Simulation summary

La3CdAlS7 (space group P63), calculated at 300 K by DFT (r2SCAN) -> phononic part of the thermal conductivity for heat flow along the crystallographic a axis 1.5 W/mK, LTC along the b-axis 1.5 W/mK, lattice thermal conductivity along the c axis 2.0 W/mK